Calculated properties

At the DD-r²SCAN level, a complex of a manganese substitutional on gallium and an oxygen substitutional on nitrogen in hexagonal GaN (in its lowest form at each charge) (remark: the pair may not be bound; not checked against measurements) shows a lowest eigenvalue of the elastic dipole tensor in charge state +2, with the Fermi level at the VBM (positive for lattice expansion) of -4.8 eV, an intermediate principal component of the defect elastic dipole in charge state +2, Fermi energy at the valence-band maximum, positive for a defect that expands the host of 2.5 eV and a maximum eigenvalue of the elastic dipole tensor P_ij for q = +2 and E_F = E_VBM (positive = expansive) of 8.7 eV.

According to r2SCAN meta-GGA, a complex of a fluorine substitutional on oxygen and a zirconium substitutional on hafnium in monoclinic HfO2 (P21/c) (in its lowest form at each charge) (remark: not checked against measurements) has a lowest eigenvalue of the elastic dipole tensor in charge state +1, with the Fermi level at the VBM (positive for lattice expansion) of -2.0 eV, an intermediate principal component of the defect elastic dipole in charge state +1, Fermi energy at the valence-band maximum, positive for a defect that expands the host of 2.1 eV and a maximum eigenvalue of the elastic dipole tensor P_ij for q = +1 and E_F = E_VBM (positive = expansive) of 4.1 eV.

According to DD-r²SCAN, a complex of a carbon substitutional on nitrogen and a gallium substitutional on aluminum in wurtzite AlN (P63mc) (in its lowest form at each charge) (remark: not checked against measurements) has a lowest principal value of the force dipole tensor at defect charge q = 0 (positive when it dilates the crystal) of 4.1 eV, a median of the three elastic dipole tensor eigenvalues for the defect with charge 0 (positive when the crystal tends to expand) of 9.3 eV and an elastic dipole tensor, max. principal value (q = 0, > 0 for expansion) of 10.0 eV.

At the r2SCAN meta-GGA level, a complex of a beryllium substitutional on gallium and a lithium substitutional on gallium in monoclinic Ga2O3 (in its lowest form at each charge) (remark: the supercell may bias an open shell's anisotropy; not checked against measurements) shows a lowest eigenvalue of the elastic dipole tensor in charge state -2, with the Fermi level at the VBM (positive for lattice expansion) of -6.6 eV, an intermediate principal component of the defect elastic dipole in charge state -2, Fermi energy at the valence-band maximum, positive for a defect that expands the host of -3.9 eV and a maximum eigenvalue of the elastic dipole tensor P_ij for q = -2 and E_F = E_VBM (positive = expansive) of -0.9 eV.

At the HSE06 hybrid DFT level, a complex of a scandium substitutional on zirconium and an oxygen vacancy in m-ZrO2 (in its lowest form at each charge) (remark: the supercell may bias an open shell's anisotropy; not checked against measurements) shows a lowest principal value of the force dipole tensor at defect charge q = 0 (positive when it dilates the crystal) of -4.7 eV, a median of the three elastic dipole tensor eigenvalues for the defect with charge 0 (positive when the crystal tends to expand) of -2.8 eV and an elastic dipole tensor, max. principal value (q = 0, > 0 for expansion) of -0.4 eV.

According to DD-r²SCAN, a complex of a calcium substitutional on aluminum and a germanium substitutional on aluminum in sapphire (Al2O3) (in its lowest form at each charge) (remark: the supercell may bias an open shell's anisotropy; not checked against measurements) has a lowest eigenvalue of the elastic dipole tensor in charge state +1, with the Fermi level at the VBM (positive for lattice expansion) of 19.2 eV, an intermediate principal component of the defect elastic dipole in charge state +1, Fermi energy at the valence-band maximum, positive for a defect that expands the host of 23.0 eV and a maximum eigenvalue of the elastic dipole tensor P_ij for q = +1 and E_F = E_VBM (positive = expansive) of 25.9 eV.

At the DD-r²SCAN level, a complex of a lanthanum substitutional on zirconium and a nitrogen substitutional on oxygen in ZrHfO4 (Pc) (an ordered alloy, in its lowest form at each charge) (remark: not checked against measurements) shows a lowest principal value of the force dipole tensor at defect charge q = 0 (positive when it dilates the crystal) of 11.6 eV, a median of the three elastic dipole tensor eigenvalues for the defect with charge 0 (positive when the crystal tends to expand) of 19.9 eV and an elastic dipole tensor, max. principal value (q = 0, > 0 for expansion) of 21.6 eV.